barium indium antimonide Ba3In2Sb4 (Pnnm, orthorhombic) by r²SCAN+rVV10 → volume 38 Å3/atom